Simulation summary

Crystal; Space group; System; Method; Remark; Result
a 3-layer stack of GaS in AbbA BaaB AbbA stacking; -; sites lettered from the bottom, anions in capitals; r2SCAN+rVV10; not checked against measurements; "valence band edge E_v relative to the upper vacuum level (at fractional position 0.10 along the line from Γ to K) -6.055 eV; layer-projected weight of the valence band maximum (VBM) on layer 1 from the bottom 24 %; layer-projected weight of the valence band maximum (VBM) on layer 2 from the bottom 51 %; layer-projected weight of the valence band maximum (VBM) on layer 3 from the bottom 24 %; CBM at M vs. vacuum (top surface) -3.886 eV; fraction of the CBM state localized on layer 1 from the bottom 24 %"
Ti at the Σ11 (113)[1-10] symmetric tilt grain boundary in fcc Cu; -; one solute atom per 0.85 nm²; r2SCAN; only its sign was checked against measurements; "Rice-Wang ΔW_sep per solute, most favorable free-surface site on either side of the fracture (< 0 embrittling) -0.04 eV; change in work of separation per unit area (solute at its most stable site on either fracture surface) -0.01 J m-2"
cubic Laves phase Al2Lu; Fd-3m, no. 227; r2SCAN-optimized geometry; r2SCAN with spin–orbit coupling; -; average Fermi velocity 5.40 ×10⁵ m/s
transformation of Si(NH2)(OSiH3)2(NHSiH3) plus H3PO4 into SiH3(NH2) plus Si(NH2)(OSiH3)2(OP(O)(OH)2) under aqueous conditions; -; 1 M undissociated species in pure water, implicit solvent only; r2SCAN-D4/SMD//B3LYP-D4; checked against only a few measurements; Gibbs free energy of reaction at 25 °C -45.0 kJ mol⁻¹
Mo in place of one Si atom 6.1 Å below the Si-terminated CoSi2(111) surface; -; -; RPBE on rescaled rev-vdW-DF2 geometries; "the same calculation in rev-vdW-DF2 missed its lab check on pure metals; the thin clean slab is slightly more stable with its upper planes slid"; substitutional formation energy E_form (Mo supplied by solid molybdenum, Si removed to solid silicon) 0.49 eV
amorphous Si40O40N18C10H14 cell representing SiOCN with 11 at.% H; -; one Kr atom, at rest in the lowest-energy site of one cell, centered 2.87 Å from the nearest atom of the pristine glass, shortest contact Kr–H 2.88 Å; r2SCAN+rVV10; the glass is a bond-switching model; "Bader topological charge of Kr 0.01 e; maximum displacement magnitude among the glass matrix atoms 0.02 Å; ΔE_strain of the amorphous host 0.00 eV"
process GeFCl2(g) + e⁻ → GeFCl(g) + Cl⁺(g) + 2e⁻; -; -; CCSD(T)//ωB97X-D3(BJ); not checked against measurements; thermodynamic energy threshold E_thr at 0 K 14.65 eV
OH-terminated amorphous SiO2 (4.1 OH nm⁻²); -; "reaction O-H* + MoCl5 → O-MoCl4* + HCl at a full inhibitor layer of CF3COOH (bound by CF3COOH + OH* → C2O2F3* + H2O; 3.4 per nm²), 1.45 nm² supercell, gas pressure 10 Pa"; transition-state theory on HSE06-D3(BJ)//r2SCAN+rVV10; "not checked against measurements; a higher saddle may lie on the way; one patch of a glass that a learned potential made; the slab has a lower form; with estimated vibrations"; log10 of the forward rate constant from the adsorbed state (s⁻¹) at 400 °C -6.5